compound & symmetry & case & functional & remark & surface energy [J/m²] \\
\hline
In2AsSb & P4/nmm & (100) surface, 5.7 Å film & DFT (PBEsol) & - & 0.33 \\
Sr₂ZrSnO₆(010) surface & P2₁/c & 8.7 Å thick layer & SG4 & doubtful: it includes the strain energy of another functional's geometry & 1.25 \\
KNa₂(101̄0) surface & P6₃/mmc & 12.7 Å thick layer & DFT (PBEsol) & - & 0.17 \\
La₂PdGa₁₀(101) surface & I4/mmm & 4.3 Å thick layer & DFT (PBEsol) & - & 1.04 \\
SrAuAs(112̄0) surface & P6̄m2 & 11.0 Å thick layer & DFT (r2SCAN) & - & 0.81 \\
Sc₄PtCu₂Al(112̄0) surface & R3̄m & 4.6 Å thick layer & PET-MAD-S 1.6 (machine-learned potential) & - & 1.32 \\
Sn2Si3C2Ge3 & I-4m2 & (100) surface, 5.6 Å film & DFT (r2SCAN) & doubtful: it includes the strain energy of another functional's geometry & 1.16 \\
Sc₄PdNi₃(101̄0) surface & R3̄m & 3.9 Å thick layer & r²SCAN+rVV10 & doubtful: it includes the strain energy of another functional's geometry & 1.74 \\
Ni₆Zn₂C(111) surface & Fm3̄m & 16.6 Å thick layer & PET-OMat-S (machine-learned potential) & - & 1.76 \\
CsZnAs(112̄0) surface & P6̄m2 & 4.2 Å thick layer & PET-OMat-S (machine-learned potential) & - & 0.21 \\
Pd2Au2Ag3 & C2/m & (110) surface, 11.0 Å film & DFT (LDA) & doubtful: it includes the strain energy of another functional's geometry & 1.72 \\
BaNi2SnSb & P4/nmm & (100) surface, 9.0 Å film & BEEF-vdW & doubtful: it includes the strain energy of another functional's geometry & 0.72 \\
SrCa₂Te₃(001) surface & Immm & 20.4 Å thick layer & DFT (LDA) & - & 0.80 \\
MoNiP(110) surface & Pnma & 9.2 Å thick layer & vdW-DF2 & doubtful: it includes the strain energy of another functional's geometry & 1.21 \\
LaYAgAl(110) surface & F4̄3m & 10.4 Å thick layer & DFT (PBEsol) & - & 0.97 \\
Ni₂AuIn₂(100) surface & P4/mbm & 6.9 Å thick layer & PET-OMat-S (machine-learned potential) & - & 1.25 \\